| formula | symmetry | theory | hole-band spin splitting [meV] | coefficient α of the SOC-induced valence-band spin splitting [eV Å] | spin splitting ΔCB [meV] | spin-splitting parameter α of the conduction band [eV Å] |
|---|---|---|---|---|---|---|
| Pb2Al2Si2O9 | Pbcn | r2SCAN + SOC | 0.00 | 0.00 | 0.00 | 0.00 |